AsCaLiMgTe (P3m1, no. 156) | r²SCAN | formation energy per atom: -1.28 eV atom⁻¹